Calculated properties

crystal & case & functional & remark & quadrupole coupling C_Q of ¹⁷O [MHz] & field-gradient asymmetry η \\
\hline
amorphous InGaZnO4 (cooled at 270 K/ps) & O atom (bonded to 2 In and 1 Ga; 3.11 Å from the defect) at an O vacancy holding one H (charge +1; as H on metal; the missing O was bonded to 2 In, 1 Ga and 1 Zn; nearest metals Ga at 1.8 Å, In at 2.2 Å, In at 2.3 Å, Zn at 2.4 Å and In at 3.6 Å) & r²SCAN & such values missed their lab check; a learned potential made the glass & 4.27 & 0.61 \\